First-principles data

orthorhombic Al1 As1 Be1 K1 P1 [Imm2] (temperature: 300) was studied in Boltzmann equation in PET-MAD, on a structure that the potential relaxed and DFT didn't, where its share of the lattice thermal conductivity that is tunnelling between modes at 300 K by the Boltzmann equation in a learned potential equals 2.44 %, its share of the heat-carrying phonons' scattering that is by four-phonon collisions at 300 K by the Boltzmann equation in a learned potential equals 18.0 %, its free path beyond which half of the heat is carried at 300 K by the Boltzmann equation in a learned potential equals 20.8 nm, its lattice thermal conductivity along a at 300 K by the Boltzmann equation in a learned potential equals 5.14 W/(m K), its lattice thermal conductivity along b at 300 K by the Boltzmann equation in a learned potential equals 5.82 W/(m K) and its lattice thermal conductivity along c at 300 K by the Boltzmann equation in a learned potential equals 1.59 W/(m K).

Cu2GaBSe4 [I-4] (temperature: 300) was studied in Boltzmann equation in PET-MAD, on a structure that the potential relaxed and DFT didn't, where its share of the lattice thermal conductivity that is tunnelling between modes at 300 K by the Boltzmann equation in a learned potential equals 2.61 %, its share of the heat-carrying phonons' scattering that is by four-phonon collisions at 300 K by the Boltzmann equation in a learned potential equals 9.4 %, its free path beyond which half of the heat is carried at 300 K by the Boltzmann equation in a learned potential equals 95.3 nm, its lattice thermal conductivity along a at 300 K by the Boltzmann equation in a learned potential equals 4.79 W/(m K), its lattice thermal conductivity along b at 300 K by the Boltzmann equation in a learned potential equals 4.79 W/(m K) and its lattice thermal conductivity along c at 300 K by the Boltzmann equation in a learned potential equals 5.43 W/(m K).